We ran DFT-HSE06 on Na3UNp2N6 [No. 12] and found that its calculated least direct gap is 0.74 eV.
When CsMgPuS3 [Cmcm] is calculated with DFT-HSE06, the calculated least direct gap is 3.16 eV.
When C3H4EuN4O3 [No. 14] is calculated with DFT-HSE06, the calculated least direct gap is 2.80 eV.
We ran DFT-HSE06 on KLiIBr [No. 156] and found that its calculated least direct gap is 5.40 eV, its calculated band gap with spin-orbit coupling is 5.10 eV and its calculated least direct gap with spin-orbit coupling is 5.10 eV.